{"compound": "B2 CoGa", "space_group": "Pm-3m, #221", "method": "PBEsol+DMFT", "largest lasting moment of a d shell in the paramagnet [μB]": 0.214, "largest instantaneous moment of a d shell [μB]": 1.370, "mass enhancement of the quasiparticles": 1.487}
{"compound": "Ta2W2Mo", "space_group": "I4mm", "system": "+1% uniaxial strain along [100]", "method": "PBEsol+DMFT", "largest lasting moment of a d shell in the paramagnet [μB]": 0.036, "largest instantaneous moment of a d shell [μB]": 1.720, "mass enhancement of the quasiparticles": 1.016}
{"compound": "FeNi7", "space_group": "Fm-3m, #225", "method": "PBEsol+DMFT", "largest lasting moment of a d shell in the paramagnet [μB]": 2.649, "largest instantaneous moment of a d shell [μB]": 2.849}
{"compound": "NbW", "space_group": "Fd-3m", "system": "-3% uniaxial strain along [001]", "method": "PBEsol+DMFT", "largest lasting moment of a d shell in the paramagnet [μB]": 0.082, "largest instantaneous moment of a d shell [μB]": 1.709, "mass enhancement of the quasiparticles": 1.052}
{"compound": "CuF3", "space_group": "R-3c", "system": "-2.4% biaxial strain in the (10-10) plane", "method": "PBEsol+DMFT", "largest lasting moment of a d shell in the paramagnet [μB]": 1.779, "largest instantaneous moment of a d shell [μB]": 1.831}
{"compound": "WNbAl10", "space_group": "P312", "method": "PBEsol+DMFT", "largest lasting moment of a d shell in the paramagnet [μB]": 0.163, "largest instantaneous moment of a d shell [μB]": 1.752, "mass enhancement of the quasiparticles": 1.041}
{"compound": "V2BC", "space_group": "Amm2, #38", "method": "PBEsol+DMFT", "largest lasting moment of a d shell in the paramagnet [μB]": 0.103, "largest instantaneous moment of a d shell [μB]": 1.768, "mass enhancement of the quasiparticles": 1.191}
{"compound": "Sc2TiN", "space_group": "Immm, #71", "method": "PBEsol+DMFT", "largest lasting moment of a d shell in the paramagnet [μB]": 0.144, "largest instantaneous moment of a d shell [μB]": 1.566, "mass enhancement of the quasiparticles": 1.086}
{"compound": "gamma-TiAl", "space_group": "P4/mmm", "method": "PBEsol+DMFT", "largest lasting moment of a d shell in the paramagnet [μB]": 0.302, "largest instantaneous moment of a d shell [μB]": 1.660, "mass enhancement of the quasiparticles": 1.307}
{"compound": "IrCo", "space_group": "Fddd", "method": "PBEsol+DMFT", "largest lasting moment of a d shell in the paramagnet [μB]": 0.475, "largest instantaneous moment of a d shell [μB]": 1.566, "mass enhancement of the quasiparticles": 1.586}
{"compound": "CrAu4", "space_group": "I4/m, #87", "method": "PBEsol+DMFT", "remark": "not the ground state", "largest lasting moment of a d shell in the paramagnet [μB]": 4.414, "largest instantaneous moment of a d shell [μB]": 4.487}
{"compound": "CoIn4", "space_group": "Pm-3m, #221", "method": "PBEsol+DMFT", "largest lasting moment of a d shell in the paramagnet [μB]": 0.158, "largest instantaneous moment of a d shell [μB]": 1.348, "mass enhancement of the quasiparticles": 1.212}
{"compound": "TiZnIn2", "space_group": "P4/mmm, #123", "system": "in the unit cell of ScZnIn2", "method": "PBEsol+DMFT", "largest lasting moment of a d shell in the paramagnet [μB]": 0.226, "largest instantaneous moment of a d shell [μB]": 1.730, "mass enhancement of the quasiparticles": 1.236}
{"compound": "BaNbB4", "space_group": "Cmmm", "method": "PBEsol+DMFT", "largest lasting moment of a d shell in the paramagnet [μB]": 0.040, "largest instantaneous moment of a d shell [μB]": 1.669, "mass enhancement of the quasiparticles": 1.026}
{"compound": "CaCoMnGe2", "space_group": "I-4m2", "system": "+0.5% biaxial strain in the (001) plane", "method": "PBEsol+DMFT", "largest lasting moment of a d shell in the paramagnet [μB]": 2.274, "largest instantaneous moment of a d shell [μB]": 2.803}
{"compound": "BaRh2GeAs", "space_group": "I4mm, #107", "system": "biaxial ε∥ = -1.5%, (001) plane", "method": "PBEsol+DMFT", "largest lasting moment of a d shell in the paramagnet [μB]": 0.000, "largest instantaneous moment of a d shell [μB]": 1.190, "mass enhancement of the quasiparticles": 1.049}